| Compound | Case | Method | Mean silicon-nitrogen bond length to the surface before the kick [Å] | pre-kick Si-Cl bond length in the group [Å] | net charge of the group from Bader analysis before the impulse [e] | Initial Bader charge of the Si recoil atom [e] | pre-recoil average Bader net charge of the nitrogen atoms bonded to it [e] |
|---|---|---|---|---|---|---|---|
| β-Si3N4(0001) with 6.0 Cl per nm² and 6.0 NH per nm² | recoil ejection of SiCl from the surface, kick along the outward normal to the group SiCl as a whole, which has 3 Si-N bonds to the surface and whose Si lies 1.80 Å below the highest atom, 1.50 nm² cell at 0 K | DFT-r2SCAN | 1.71 | 2.07 | 2.28 | 3.04 | -2.21 |